Simulation summary

ordered GaSe0.5S0.5, neutral gallium vacancy (next to 1 Ga and 3 Se) in a sheet, 36-site supercell
functional: DFT (LDA)
remark: doubtful
vacuum work function: 5.67 eV

FeSb2 (iron diantimonide) (Pnnm, #58), (110) surface plane, film thickness 8.6 Å
functional: DFT-PBEsol
remark: doubtful
vacuum work function: 4.27 eV

Ti2NbN3 (I4/mmm), (001) surface, 19.2 Å film
functional: DFT (LDA)
vacuum work function: 3.43 eV

MoW2Si6(100) surface (C2/m, #12), film thickness 11.8 Å
functional: DFT-PBEsol
vacuum work function: 4.87 eV

RhTi(11-20) surface (R-3m, #166), film thickness 5.9 Å
functional: DFT-PBEsol
vacuum work function: 3.93 eV

InGaSSe, Zn substituting for Ga in a sheet, 1 in 9
functional: PBEsol+D3
remark: doubtful: a missing or small moment may come from starting with too little spin, or none
vacuum work function: 5.55 eV

RhPt (R-3m), (11-20) surface, 9.5 Å film
functional: DFT-PBEsol
vacuum work function: 5.04 eV

Al2PtCo(010) surface (Pmc2_1, #26), film thickness 10.3 Å
functional: DFT-PBE
vacuum work function: 4.90 eV